Calculated properties

r2SCAN run on PbInPt5Cu5 in Pmmm, (1+1) SL finished: mean Cu–neighbor distance (12 nearest neighbors) = 2.754 Å